First-principles data

With r²SCAN+U, we obtain for W₂Fe₃Sr₅O₁₅ in #87 a magnetic moment of 0.36 μB/atom.
With r2SCAN, we obtain for GaNbScC in #187 a resistivity times mean free path along worst axis of 98.1 ×10⁻¹⁶ Ω m².
With HSE06, we obtain for ZrCu₂Na₂S₄ in #12 a calculated least direct gap of 0.73 eV, a calculated band gap with spin-orbit coupling of 0.73 eV and a calculated least direct gap with spin-orbit coupling of 0.73 eV.
Calculations on Ir₅Ta₄Ti in #123 with r2SCAN yield a permittivity at 633 nm (ε1) of 14 and a permittivity at 633 nm (ε2) of 17.
With r2SCAN, we obtain for Hg₃RbCs₂F₁₂ in #5 an electron effective mass of 4.50 m_e.
With r²SCAN+rVV10, we obtain for BaCa3S4 in P4/mmm a calculated band gap of 2.49 eV.
With r²SCAN+U+rVV10, we obtain for MnTlLiCl₄ in #11 a nearest neighbours (Li–Cl) of 2.27 Å, a nearest neighbours (Mn–Cl) of 2.44 Å and a nearest neighbours (Tl–Cl) of 3.00 Å.
Calculations on Sr2Pd2Ag3 in C2/m with r2SCAN yield a shear modulus of 17.6 GPa, a Young's modulus of 48.1 GPa, a Poisson ratio of 0.37, a density of 7.46 g/cm³, a hydrostatic bulk modulus of 61.9 GPa and a universal anisotropy index of 3.5.